rVV10 gives a zinc substitutional on platinum in Ti-Pt compound Ti3Pt (space group Pm-3n) (1 in 8) (remark: doubtful: it includes the strain energy of another functional's geometry) a substitution energy E_sub of 1.99 eV.
PBEsol predicts that CaMgCu2P2 (calcium magnesium copper phosphide) (space group P-3m1) has a stiffness matrix element C33 of 96.01 GPa, a stiffness matrix element C44 of 35.38 GPa, a VRH Poisson's ratio of 0.267, a longitudinal sound velocity vl (polycrystalline) of 5.867 km/s, a polycrystalline transverse sound velocity of 3.308 km/s and a ΘD (elastic) of 432.0 K.
r2SCAN gives a (0 1 0) slab of IrRhGe4 (iridium rhodium germanide) (space group I4_1/amd) (8.3 Å film) a WF of 4.73 eV.
r2SCAN predicts that ordered Hf1.25Zr0.25Ti0.5N (space group P1) has a density of electronic states g(E) within roughly 0.4 eV on either side of the Fermi level of 0.425 states/eV per atom.
PET-MAD-S 1.6+D3(BJ) (machine-learned potential) predicts that a nanosheet of TaTe3 (tantalum telluride) (space group P2_1/m) (1 layer) has a cleaving energy of 0.41 J/m^2.
LDA gives La3InO3 (lanthanum indium oxide) (space group C2/m) (remark: doubtful) a density of electronic states g(E) within roughly 0.4 eV on either side of the Fermi level of 0.285 states/eV per atom.
LDA predicts that MnCu3N (manganese copper nitride) (space group Pm-3m) (remark: doubtful: it includes the strain energy of another functional's geometry) has an alloy formation enthalpy from the Pm-3m parent compounds Cu4N and Mn4N of 267.9 meV atom⁻¹.
HSE12s gives HfSb2 (hafnium antimonide) (space group P4/nmm) a density of electronic states g(E) within roughly 0.4 eV on either side of the Fermi level of 0.280 states/eV per atom.
PBEsol gives a neutral Hf-on-Pt antisite in MgHfPtPd (space group F-43m) (32-atom cell, from the pure elements) a defect formation enthalpy ΔHf of 3.59 eV.
r2SCAN gives a neutral missing lanthanum atom in LaAl2Si2 (lanthanum aluminum silicide) (space group I4/mmm) (45-atom cell) a density of electronic states g(E) within roughly 0.4 eV on either side of the Fermi level of 0.392 states/eV per atom.
PBEsol gives the RaAg2SiSe4 (0 0 1) surface (space group I222) (12.5 Å film) a surface energy σ of 0.30 J/m^2.
HSE06 gives the Au-In compound AuIn8 (space group I4/mmm) a density of electronic states g(E) within roughly 0.2 eV on either side of the Fermi level of 0.369 states/eV per atom.